Computed values

Formula  Method  Schottky barrier height for electrons [eV]
Sn(100) on HfO2(111) (baddeleyite structure)  r2SCAN+rVV10 with HSE06 band edges  1.63